Calculated properties

harmonic transition-state theory on optB88-vdW//rev-vdW-DF2 gives BH3* → BH2* + H* on Mo(321) precovered with 3.0 (CH3)3CN/nm² (cell cross-section 1.67 nm^2) (remark: the same calculation in rev-vdW-DF2 missed its lab check on clean surfaces' barriers; the layer rearranges into a lower form than its reference; the layer has a lower arrangement that the search missed; counts from the reactant's rearranged layer; the search may have missed a lower arrangement of the layer) a lg(k_fwd/s⁻¹) at 200 °C of 13.0, a lg(k_fwd/s⁻¹) at 300 °C of 13.1, a lg(k_fwd/s⁻¹) at 400 °C of 13.1 and a log10 of the reverse rate constant in s⁻¹ at 300 °C, per site at unit coverages of 6.6.
harmonic transition-state theory on RPBE//rev-vdW-DF2 gives the reaction SiH3CH3* → SiH2CH3* + H* on Si-terminated CoSi2(111) precovered with 9.9 Cl per nm² (1.12 nm² cell) (remark: the surface itself rearranges; the layer has a lower arrangement that the search missed; the layer rearranges into a higher form than its reference, and a lower one may exist; may include a further rebuilding of the surface; the reactant is unbound in this method, so this means little) a lg(k_fwd/s⁻¹) at 200 °C of -24.3, a lg(k_fwd/s⁻¹) at 300 °C of -18.2 and a lg(k_fwd/s⁻¹) at 400 °C of -13.9.
harmonic transition-state theory on r²SCAN+rVV10//rev-vdW-DF2 gives the reaction Ir(MeCp)(chd)* → Ir(MeCp)* + chd* on Ir(111) precovered with 5.6 CO per nm² (1.61 nm² cell, chd: 1,3-cyclohexadiene) (remark: the same calculation in rev-vdW-DF2 missed its lab check on clean surfaces' barriers; includes a transfer of charge that depends on the cell, and is probably overstated; DFT didn't follow the whole path; may be too fast, as any rise to the separated fragments isn't counted) a lg(k_fwd/s⁻¹) at 200 °C of 5.6, a lg(k_fwd/s⁻¹) at 300 °C of 6.7 and a lg(k_fwd/s⁻¹) at 400 °C of 7.5.
harmonic transition-state theory on optB88-vdW//rev-vdW-DF2 predicts that the reaction Cu(P(CH3)3)(acac)* → Cu(acac)* + P(CH3)3* on Al-terminated θ-CuAl2(001) precovered with 16.4 H per nm² (1.83 nm² cell, acac: acetylacetonate) (remark: the same calculation in rev-vdW-DF2 missed its lab check on clean surfaces' barriers; the surface itself rearranges; a bond is so stretched that an adsorbate may be little more than its pieces; the layer rearranges into a higher form than its reference, and a lower one may exist; an adsorbed state may be short-lived; it may split as it lands; the saddle has no imaginary mode on a rigid slab; may include a further rebuilding of the surface; may be too fast, as any rise to the separated fragments isn't counted) has a lg(k_fwd/s⁻¹) at 200 °C of 3.5, a lg(k_fwd/s⁻¹) at 300 °C of 5.0 and a lg(k_fwd/s⁻¹) at 400 °C of 6.1.
harmonic transition-state theory on rev-vdW-DF2 gives Rh(acac)(CO)2(ads) → Rh(CH3C(O)CHC(CH2)O)(CO)2(ads) + H(ads) on Rh(211) at a preadsorbed O coverage of 7.9 nm⁻² (1.78 nm² cell, acac: acetylacetonate) (remark: this method missed its lab check on clean surfaces' barriers; the surface itself rearranges; the layer rearranges into a higher form than its reference, and a lower one may exist; may be too fast, as any rise to the separated fragments isn't counted) a lg(k_fwd/s⁻¹) at 200 °C of 3.3, a lg(k_fwd/s⁻¹) at 300 °C of 4.8 and a lg(k_fwd/s⁻¹) at 400 °C of 5.9.
harmonic transition-state theory on RPBE//rev-vdW-DF2 predicts that ligand release Al(N(CH3)2)(C2H5)* → Al(C2H5)* + N(CH3)2* on the Al-terminated D023 ZrAl3(110) slab has a lg(k_fwd/s⁻¹) at 200 °C of 7.9, a lg(k_fwd/s⁻¹) at 300 °C of 8.9, a lg(k_fwd/s⁻¹) at 400 °C of 9.6 and a log10 of the reverse rate constant in s⁻¹ at 300 °C, per site at unit coverages of 6.4.
harmonic transition-state theory on rev-vdW-DF2 predicts that CH2C(O)CHC(O)O(a) → CH2C(O)CHCO(a) + O(a) on the Pt(111) facet (remark: this method missed its lab check on barriers) has a lg(k_fwd/s⁻¹) at 200 °C of 0.3, a lg(k_fwd/s⁻¹) at 300 °C of 2.5, a lg(k_fwd/s⁻¹) at 400 °C of 4.1 and a log10 of the reverse rate constant in s⁻¹ at 300 °C, per site at unit coverages of 3.8.
harmonic transition-state theory on RPBE//rev-vdW-DF2 predicts that the reaction Ti(CH3)Cl2* → Ti(CH3)Cl* + Cl* on Si-terminated C49-TiSi2(021) (axes a < c < b) (remark: the surface itself rearranges; the saddle has no imaginary mode on a rigid slab; the barrier may be far too high, as the path may not begin at the reactant's lowest pose; the saddle is mainly another motion than the bond's breaking) has a lg(k_fwd/s⁻¹) at 200 °C of 7.4, a lg(k_fwd/s⁻¹) at 300 °C of 8.4 and a lg(k_fwd/s⁻¹) at 400 °C of 9.0.
harmonic transition-state theory on RPBE//rev-vdW-DF2 gives the decomposition of surface-bound SiH4 to surface-bound SiH3 and H on Ru(0001) with 11.8 coadsorbed F atoms per nm² (cell cross-section 1.02 nm^2) (remark: the barrier may be too high, as the path starts above the reactants' lowest state; the layer rearranges into a higher form than its reference, and a lower one may exist; a lower path, on which other bonds change too, may exist; the barrier may be too low, as DFT didn't follow the whole path) a lg(k_fwd/s⁻¹) at 200 °C of 0.7, a lg(k_fwd/s⁻¹) at 300 °C of 2.9 and a lg(k_fwd/s⁻¹) at 400 °C of 4.5.
harmonic transition-state theory on rev-vdW-DF2 gives SiH3Cl* → SiH2Cl* + H* on tetragonal MoSi2(112), Si-terminated, 4.0 N(CH3)2 nm⁻² precoverage (cell cross-section 1.24 nm^2) (remark: this method missed its lab check on clean surfaces' barriers) a lg(k_fwd/s⁻¹) at 200 °C of 4.3, a lg(k_fwd/s⁻¹) at 300 °C of 5.5, a lg(k_fwd/s⁻¹) at 400 °C of 6.4, a log10 of the reverse rate constant in s⁻¹ at 300 °C, per site at unit coverages of 2.5 and a log10 of the reactive uptake coefficient at 300 °C, excluding site blocking by the layer of -7.4.
harmonic transition-state theory on rev-vdW-DF2 gives the reaction AlH3(N(CH3)3)* → AlH3* + N(CH3)3* on Al-terminated RuAl(100) precovered with 1.9 dmbd per nm² (1.61 nm² cell, dmbd: 2,3-dimethylbutadiene) (remark: this method missed its lab check on clean surfaces' barriers; only an estimate, as no saddle converged; may be too fast, as any rise to the separated fragments isn't counted) a lg(k_fwd/s⁻¹) at 200 °C of 4.0, a lg(k_fwd/s⁻¹) at 300 °C of 5.8, a lg(k_fwd/s⁻¹) at 400 °C of 7.0 and a log10 of the reactive uptake coefficient at 300 °C, excluding site blocking by the layer of 0.0.
harmonic transition-state theory on RPBE//rev-vdW-DF2 gives the reaction NiN* → Ni* + N* on Al-terminated Ni2Al3(10-11) (remark: the saddle has no imaginary mode on a rigid slab; the saddle is mainly another motion than the bond's breaking) a lg(k_fwd/s⁻¹) at 200 °C of 12.6, a lg(k_fwd/s⁻¹) at 300 °C of 12.6, a lg(k_fwd/s⁻¹) at 400 °C of 12.6 and a log10 of the reverse rate constant in s⁻¹ at 300 °C, per site at unit coverages of -1.8.
harmonic transition-state theory on optB88-vdW//rev-vdW-DF2 predicts that surface Al(CH3)3 splitting into Al(CH3)2 and CH3, all adsorbed, on Al/Sc-terminated Al3Sc(111) precovered with 8.6 CH3 per nm² (cell cross-section 1.16 nm^2) (remark: the same calculation in rev-vdW-DF2 missed its lab check on clean surfaces' barriers; the barrier may be too high, as the path starts above the reactants' lowest state) has a lg(k_fwd/s⁻¹) at 200 °C of -11.9, a lg(k_fwd/s⁻¹) at 300 °C of -8.0, a lg(k_fwd/s⁻¹) at 400 °C of -5.2, a log10 of the reverse rate constant in s⁻¹ at 300 °C, per site at unit coverages of 5.0 and a log10 of the reactive uptake coefficient at 300 °C, excluding site blocking by the layer of -18.5.
harmonic transition-state theory on r²SCAN+rVV10//rev-vdW-DF2 gives the surface dissociation step Hf(NH3)Br3* + * → Hf(NH3)Br2* + Br* on Hf/N-terminated HfN(100) (remark: the same calculation in rev-vdW-DF2 missed its lab check on barriers) a lg(k_fwd/s⁻¹) at 200 °C of 9.3, a lg(k_fwd/s⁻¹) at 300 °C of 9.9, a lg(k_fwd/s⁻¹) at 400 °C of 10.3 and a log10 of the reverse rate constant in s⁻¹ at 300 °C, per site at unit coverages of 8.9.
harmonic transition-state theory on rev-vdW-DF2 predicts that CH3NH2* dissociating to CH2NH2* + H* on Al/Cu-terminated η2-CuAl(001) (b < c < a) (remark: this method missed its lab check on barriers) has a lg(k_fwd/s⁻¹) at 200 °C of -2.1, a lg(k_fwd/s⁻¹) at 300 °C of 0.3, a lg(k_fwd/s⁻¹) at 400 °C of 2.1, a log10 of the reverse rate constant in s⁻¹ at 300 °C, per site at unit coverages of -0.5 and a reactive sticking coefficient at 300 °C (log10) of -5.0.